First-principles data

Task: estimate the HSE result for W on Ga's site with added H near the interface of amorphous Al2O3 on β-Ga2O3(-201) (0.3 Å into the β-Ga2O3 from interface 1) (remark: one site in one model; a metastable level; the passivant doesn't stay bonded at the defect; not checked against measurements).
Answer: transition level above valence band of β-Ga2O3 (+3/+2) 3.41 eV and transition level above valence band of β-Ga2O3 (+2/+1) 3.37 eV